Computed values

At the r2SCAN+rVV10//rev-vdW-DF2 level, SiH2I2* → SiHI2* + H* on the Ni/Si-terminated NiSi(010) surface (lattice parameters b < a < c) (remark: not checked against measurements; a bond is so stretched that an adsorbate may be little more than its pieces) shows a reaction energy relative to isolated adsorbed species, without coadsorbate interactions of -0.73 eV.
At the HSE06 + transition-state theory with a kT/h prefactor level, a three-N-backed Al dangling-bond trap near Si3N4 on polar-face Al0.25Ga0.75N (0.7 Å into the Al0.25Ga0.75N from interface 1, the metal face, (0001), of Al0.25Ga0.75N against Si3N4, total charge 0, reaction: Al-H + H′2 → Al-H′ + HH′) (remark: one path at one site in one model; more than one step, with one saddle converged; not checked against measurements) shows a decadic logarithm of the forward rate constant in 1/s, corrected for zero-point energy, at 125 °C of 2.0, a decadic logarithm of the forward rate constant in 1/s, corrected for zero-point energy, at 400 °C of 6.7, a decadic logarithm of the ZPVE-corrected rate constant of the reverse reaction in s⁻¹ at 125 °C of 2.0 and a decadic logarithm of the ZPVE-corrected rate constant of the reverse reaction in s⁻¹ at 400 °C of 6.7.
At the GGA-PBEsol level, tetragonal P42/nmc Hf0.5Zr0.5O2 with Y substituting 6.25% of the cation sites and charge-compensating vacancies on 1.56% of the O sites (epitaxial constraint: polar phase (001), biaxial strain +3%, orientation of lowest energy for this phase, 1 SQS, Hf15Zr15Y2O63) (remark: the same calculation in r2SCAN+rVV10 missed its lab check; the tetragonal cell is distorted, and is tetragonal only on average) shows a relative energy with respect to the ferroelectric Pca2_1 film of -6.5 meV per formula unit.
At the HSE06 on r2SCAN geometries level, crystalline Si3Ge (P-4m2) with 7.5×10²⁰ cm⁻³ of Ga impurities at 2.08% Si-site occupancy (ordered alloy, periodic array of neutral dopants, site beside 2 Si and 2 Ge, at the undoped r2SCAN lattice, site symmetry mm2, no spin-orbit coupling) (remark: not checked against measurements; another form is close in energy, and other methods may prefer it) shows an E_VBM − E_F (pristine host, rigid bands, equal hole concentration) of 0.277 eV and an electronic density of states at E_F from the undoped band structure, held rigid with the same number of valence band holes of 4.4e+21 per eV per cm³.
According to r2SCAN+rVV10, one Ar atom on free-standing graphene with a six-atom hole (one ring) whose 6 rim atoms each carry one H (remark: r2SCAN+rVV10 missed its lab check on the few such cases measured) has a ΔE (free gas → permeation TS) of 2.18 eV, a physisorption binding energy E_b (negative for a bound state) of -0.142 eV and a permeation barrier from the physisorbed state of 2.32 eV.
According to r2SCAN+rVV10, a C atom (bonded to 2 H, C and Al; C-C 1.53 Å, C-Al 1.99 Å; one of 2 alike) of intact adsorbed AlEt3 on clean Si(100)-p(2×2) with buckled dimers (θ = 0.85 nm⁻²) (remark: at best metastable, as a reacted form is lower) has a bond distance R(C–H) of 1.10 Å and a height along the surface normal, measured from the adsorbate-free slab's topmost heavy atom of 2.9 Å.
At the rev-vdW-DF2//r2SCAN+rVV10 level, the etch step *MoOF + *F → MoOF2(g) (the Mo is an adatom, and takes F from the terrace) on Mo(110) bearing 0.9 terrace F per nm² (simulation cell with a 1.12 nm² cross-section parallel to the surface) (remark: not checked against measurements; the open-shell product is less sure) shows a ΔE_rxn (to separated products) of 4.86 eV and a product desorption energy of 4.40 eV.
According to LAK, lanthanum indium germanide (La2InGe2) (P4/mbm, no. 127) (after r2SCAN structural relaxation) has a ρ₀λ product along a (constant mean free path approximation) of 33.5 ×10⁻¹⁶ Ω m², a c-axis ρ₀λ figure of merit in the constant-mean-free-path approximation of 15.1 ×10⁻¹⁶ Ω m² and a ρλ product (constant mean free path, from the direction-averaged conductivity) of 23.8 ×10⁻¹⁶ Ω m².